Computed values

1. hydroxyl-covered monoclinic HfO₂(001) with a bridging OH density of 7.6 × 10¹⁴ cm⁻², surface Hf atom (bonded to 6 O, and to Cl of the adsorbate; 1.1 Å below the adsorbate-free surface's top heavy atom) beside the adsorbed product of the step O-H* + O-HfCl3* → (O)2HfCl2* + HCl (earlier: HfCl4 binds at O-H and loses Cl as HCl), at a coverage of 0.95/nm²: PBEsol ΔSCF on r²SCAN+rVV10 geometries (remark: its lab check passed, but had no case like this; the product may have lower forms; less sure for a transition metal in a compound) XPS chemical shift of Hf 4f7/2 from the substrate component 0.42 eV